Within DFT-PBE, Li₄OI₂ [P4/mmm, No. 123] is found to have a formation energy of -1.44 eV/atom. Lu₆FeSb₂ [P-62m, No. 189] was studied in DFT (r2SCAN), where its formation energy equals -0.58 eV/atom. MoSeI [F-43m, No. 216] was studied in r2SCAN+rVV10, where its formation energy equals -0.60 eV/atom. ICl3 [P-1] was studied in r2SCAN+D4, where its formation energy equals -0.33 eV/atom. Measurements on it find a formation enthalpy of -88.28 kJ/mol (298 K). Within DFT (r2SCAN), ThPtGe [Amm2, No. 38] is found to have a formation energy of -1.17 eV/atom. NbHTe2 [P63/mmc] was studied in r2SCAN+rVV10, where its formation energy equals -0.55 eV/atom. Within rev-vdW-DF2, MoSBr [F-43m, No. 216] is found to have a formation energy of -0.83 eV/atom. manganese(VI) oxide (MnO₃) [P4/mmm, No. 123] was studied in r2SCAN+U, where its formation energy equals -0.65 eV/atom.